DFT results

* Si (silicon), Fe interstitial, charge +1, spin 3/2, about C3v symmetry, nucleus: Fe with 10 Si at 2.42 to 2.80 Å, part of the defect and with the most spin: r2SCAN on HSE06 geometries (remark: transition-metal guests' couplings missed their lab check; the orbital term is left out, and may be large) isotropic ⁵⁷Fe hyperfine coupling a -9.89 MHz, axial ⁵⁷Fe hyperfine coupling b (A∥ = a + 2b) 1.77 MHz